{"formula": "Si₀.₅Ge₀.₅(100)-(2×1):Cl (one Cl per dimer atom)", "case": "etch step (*Si)2SiCl2 → the surface without it + SiCl2(g) (SiCl2 leaving; once the site has reacted with 1 HCl), at the Si that starts bonded to Cl at 2.06, Cl at 2.07, Si at 2.36 and Si at 2.38 Å, whose 2.36 Å bond breaks, whose 2.38 Å bond breaks, 1.22 nm² cell", "xc": "r2SCAN+rVV10", "remark": "includes the strain of a crowded layer; one random arrangement of the alloy; other bonds change too", "change in supercell dipole along the outward surface normal, from the pre-reaction surface to the post-reaction surface free of gaseous products [e Å]": 0.03}
{"formula": "α-Al₂O₃ (1-102) surface without adsorbates", "case": "etch step *Al + *OH + HCl(g) → *Al-Cl + H2O(g) (HCl turning OH into H2O; once the site has reacted with 1 HCl), 1.22 nm² cell", "xc": "r2SCAN+rVV10", "remark": "the saddle covers only a later part of the step", "transition-state shift in the cell's outward dipole moment, referenced to the surface before the step [e Å]": 0.02}
{"formula": "hydroxylated MgO(111) slab bearing 13.1 bridging OH per nm²", "case": "etch step *Mg + *OH + HCl(g) + H2O(g) → *Mg-Cl + H2O(g) + H2O(g) (HCl turning OH into H2O, with H2O as the proton's relay), 0.91 nm² cell", "xc": "r2SCAN+rVV10", "change in supercell dipole along the outward surface normal, from the pre-reaction surface to the post-reaction surface free of gaseous products [e Å]": -0.48}
{"formula": "α-cristobalite SiO₂(101) at a single-silanol coverage of 4.9 groups/nm²", "case": "etch step (*NH)SiF3 + HCl(g) → *NH2 + SiClF3(g) (HCl breaking the last Si-N back bond), 1.63 nm² cell", "xc": "r2SCAN+rVV10", "remark": "the reference surface relaxed to a lower form; the saddle covers only a later part of the step", "transition-state shift in the cell's outward dipole moment, referenced to the surface before the step [e Å]": 0.02}
{"formula": "H-covered AlN(000-1)", "case": "reaction CH3(g) + H* → CH4(g) (abstraction by a radical) at a surface N atom, H on three top atoms in four, 1.00 nm² cell", "xc": "r2SCAN+rVV10", "Δμz per cell at the TS relative to the surface before reaction (z along the outward normal) [e Å]": -0.01, "Δμ⊥ per cell after the step vs. the surface before it (positive outward, any gas product removed) [e Å]": -0.10}
{"formula": "H-terminated Ge(111) (one H per surface Ge atom)", "case": "etch step (*Ge)3GeH + MeOH(g) → (*Ge)3Ge(OCH3) + H2(g) (MeOH replacing H), 1.25 nm² cell", "xc": "r2SCAN+rVV10", "transition-state shift in the cell's outward dipole moment, referenced to the surface before the step [e Å]": 0.12, "Hirshfeld charge on the reacting Ge atom at the transition state [e]": 0.15, "Hirshfeld charge on the reacting O atom at the transition state [e]": -0.16, "change in supercell dipole along the outward surface normal, from the pre-reaction surface to the post-reaction surface free of gaseous products [e Å]": 0.01}
{"formula": "bare (110) surface of GaAs", "case": "etch step *GaBr + Br2(g) → *GaBr-Br + Br (on 1 As), where Br is shared with Ga (Br2 splitting its Br-Br bond; once the site has reacted with 1 Br2), 1.35 nm² cell", "xc": "r2SCAN+rVV10", "remark": "the molecule first splits at other atoms; the saddle covers only a later part of the step", "transition-state shift in the cell's outward dipole moment, referenced to the surface before the step [e Å]": -0.02}